First-principles data

N2H4 on Ru(10-11) by rev-vdW-DF2 → nearest-neighbour N_ads–Ru_surf distance 2.20 Å, d_N–H of the adsorbed species 1.03 Å, d_N–N of the adsorbed species 1.46 Å
BuNH2 adsorbed on bare RuO2(110), associative (non-dissociative) adsorption at 0.85 nm⁻² by vdW-DF2 → shortest interfacial N-Ru bond, adsorbate N to substrate Ru 2.23 Å
ZrCp(NMe2)3 adsorbed on bare RuAl(110), associative (non-dissociative) adsorption at 1.00 nm⁻² by rev-vdW-DF2 → shortest interfacial N-Ru bond, adsorbate N to substrate Ru 2.22 Å